Compound, System, Theory, Remark, Initial-state O 1s binding-energy shift (relative to its element's mean in the defect-free film) [eV], Initial-state O 1s binding-energy shift (relative to the same atom without the defect) [eV]
amorphous InGaZnO4 of low density (5.24 g/cm³), "O atom (bonded to 1 Ga and 2 Zn; 3.57 Å from the defect) at interstitial H (charge -1; as a hydroxyl; nearest metals Ga at 2.4 Å, Zn at 2.5 Å, Ga at 2.6 Å, Zn at 2.6 Å and Zn at 3.0 Å)", r²SCAN, "not checked against measurements; a learned potential made the glass; metals trap two of the electrons, and in HSE06 such forms are almost never as stable as charge +1; includes a lasting rearrangement of the glass; without the cell's charged background, about 0.2 eV higher per unit of positive charge; with the core hole its sign may differ", 0.05, 0.13